With DFT (r2SCAN), we obtain for a (100)-oriented surface of Pb$_{6}$S$_{5}$Se (No. 12) (12.8 Å film) an ionization potential of 4.70 eV.
With DFT (r2SCAN), we obtain for the (110) surface of α-Sn (Fd-3m) (9.4 Å film, hydrogen-capped) an ionization potential of 4.73 eV.
With AM05, we obtain for the (11-20) surface of wurtzite AlP (P63mc) (5.8 Å film) an ionization potential of 5.59 eV.
With DFT (PBE), we obtain for a (11$\bar{2}$0)-oriented surface of Rb$_{2}$LiFeF$_{6}$ (No. 164) (6.1 Å film) an ionization potential of 5.79 eV.